Crystal  Symmetry  System  Method  Remark  Result
Cu2 S2 Se2 Sn1 Zn1  No. 1  P1 ordering, 67% unlike pairs  optB88-vdW  doubtful: it includes the strain energy of another functional's geometry  energy difference ΔE with respect to the C2 ordered configuration -3.249 meV/atom
VCuIn2  P4/mmm  -  N12  -  elastic Debye temperature θD 309.7 K
ordered In1.5Al0.5NSb  No. 25  -  PET-OMAD-S (machine-learned potential)  without LO-TO splitting  ω_max(Γ) 722 cm⁻¹
GeSeTe  Immm  -  r2SCAN+D3(BJ)  -  cell volume per atom 30.1 Å3/atom